Computed values

crystal; symmetry; method; modulus of rigidity [GPa]; Young's modulus [GPa]; experimental value
AgTi2NbTe6; C2/m; r2SCAN meta-GGA; 17; 42; -
Ta2N3F; P21; r2SCAN meta-GGA; 117; 301; -
Ir₅BeZn₂GaAl; P4mm; r2SCAN meta-GGA; 114; 297; -
Cu₂Mg₁₁S₁₂; P3̄m1; r2SCAN meta-GGA; 48; 120; -
HfTa2; I4/mmm; r2SCAN meta-GGA; 57; 153; -
Sc₂Hf₄Al₃; P6₃/mcm; DFT (PBEsol); 53; 136; -
Ti₆SnN₃; Cmc2₁; r2SCAN meta-GGA; 107; 268; -
tellurium trioxide; Im3̄; r2SCAN+rVV10; 113; 266; -
TiNiAl; Cmcm; r2SCAN meta-GGA; 87; 218; -
Sc₃MnO; Pm3̄m; r2SCAN meta-GGA; 54; 137; -
Hf₂Ni; I4/mcm; DFT (PBEsol); 21; 61; -
ZnS; Pbam; r2SCAN meta-GGA; 31; 82; "ZnS (phase not stated): Young's modulus 74.5 GPa (FLIR grade); ZnS (sphalerite, F-43m): shear modulus 32.3 GPa (isotropic polycrystalline average)"
Sc₂InSbTe₂; P4̄m2; DFT (PBEsol); 33; 85; -
CsScHf₃Zr₈N₁₆; R3m; r2SCAN meta-GGA; 32; 84; -
Ti₅Ru₆Bi₂; I4/mmm; r2SCAN meta-GGA; 51; 128; -
Zr₃W₂GaC₄; P6₃/mmc; r2SCAN meta-GGA; 150; 370; -
ZrTa₃Re₄; R3m; r2SCAN meta-GGA; 61; 169; -
YCoSi; Pnma; r2SCAN meta-GGA; 63; 155; -
Ti₃V₅C₃; P4/mmm; r2SCAN meta-GGA; 98; 251; -
TlSrInO₄; P2₁/m; r2SCAN meta-GGA; 56; 146; -
DyScP2; R-3m; r2SCAN meta-GGA; 67; 163; -
Hf₅Zr₄; P6₃/mcm; r2SCAN meta-GGA; 61; 154; -
MnTiN₂; P4/mmm; r2SCAN meta-GGA; 162; 397; -
MnFeB2; I41md; r2SCAN meta-GGA; 184; 441; -